First-principles data

| formula | symmetry | functional | σ_abs/V for a small spherical nanoparticle in water at λ = 400–700 nm [μm²/μm³] | σ_abs/V for a small spherical nanoparticle in water at λ = 700–1350 nm [μm²/μm³] |
|---|---|---|---|---|
| Mg3Ir2In2 | R-3m | DFT (r2SCAN) | 20 | 5.5 |
| Ir6InB5 | C2/m | DFT (r2SCAN) | 12 | 4.8 |
| La2PI2 | P-3m1 | r2SCAN+rVV10 | 8.1 | 13 |
| Mg4Pd15Sn | P4/mmm | DFT (r2SCAN) | 16 | 5.3 |
| Ba4ZnIn | P4/mmm | r2SCAN+rVV10 | 37 | 8.3 |
| VCo3In2 | P4/mmm | DFT (r2SCAN) | 12 | 4.0 |
| Pd8PtTe2 | C2/m | DFT (r2SCAN) | 16 | 3.9 |
| Y5CS5 | C2/m | DFT (r2SCAN) | 8.3 | 13 |
| Nb2NiRh3 | Cmmm | DFT (r2SCAN) | 7.3 | 2.7 |
| Ca3YSc3Te8 | R-3m | r2SCAN+rVV10 | 8.4 | 4.2 |
| CuPdSe4 | C2/m | DFT (r2SCAN) | 15 | 3.2 |
| Hf2Al3Si2 | C2/m | DFT (r2SCAN) | 10 | 4.9 |